Simulation summary

With DFT (r2SCAN), we obtain for ScZrCoSi2 (space group C2/m, No. 12) a saturation magnetisation μ_0M_s of 0.074 T and a P(E_F) of 27 %.
Calculations on Y2NiAlO6 (space group P21/c, No. 14) with r²SCAN+U yield a mean Bader basin volume V_Bader of Y of 11.7 Å^3, a mean Bader basin volume V_Bader of Ni of 7.4 Å^3, a mean Bader basin volume V_Bader of Al of 3.1 Å^3 and a mean Bader basin volume V_Bader of O of 11.8 Å^3.
With DFT (r2SCAN), we obtain for Hf2TiNiRh2Al3 (space group Amm2, No. 38) (remark: metallic, and in good metals electrons carry most of the heat) a K/μ of 2.34, a longitudinal acoustic velocity of 5.42 km s⁻¹, a speed of sound (transverse waves) of 2.83 km s⁻¹, an average sound velocity of 3.16 km s⁻¹, a θ_Debye of 375 K and a glass limit of κ_lat of 0.98 W/(m K).
With DFT (r2SCAN), we obtain for Bi2O3 (space group R-3c) an energy separation between the two highest valence bands of 0.38 eV.
With r²SCAN+rVV10, we obtain for Y8Pt3AsTe4 (space group R-3m, No. 166) a real part of the dielectric function at 633 nm of 6.2 and an imaginary permittivity ε″ at 633 nm of 2.9.
Calculations on Pd6In5Sn (space group Cmmm) with DFT (r2SCAN) yield a hyperbolic bandwidth of 0.00 eV and an absorptive part ε_2 of the interband dielectric function averaged from 800 to 2500 nm of 17.
With DFT (r2SCAN), we obtain for SrHfGeO5 (space group C2/c, No. 15) a bulk modulus B_0 of 112 GPa.
Calculations on the 121Sb Mössbauer spectrum of VRh6Sb (space group P4/mmm, No. 123) with DFT (r2SCAN) yield a Sb IS vs. InSb of 1.93 mm/s, a nuclear quadrupole coupling constant of antimony of -2.91 mm/s, a principal component of the electric field gradient at the antimony site of 6.65 ×10²¹ V/m² and a Sb quadrupolar asymmetry parameter η_Q of 0.00.